First-principles data

atomic Si adsorbed on Ni/Si-terminated NiSi(111)
functional: optB88-vdW//rev-vdW-DF2
remark: the same calculation in rev-vdW-DF2 missed its lab check
formation energy (against SiH4(g) and H2(g)): -0.52 eV